Compound & Space group & Theory & Mean Fe-site bond distance (CN = 4) [angstrom] \\
\hline
Fe2P2O7 & P21/c & DFT (r2SCAN) & 2.078 \\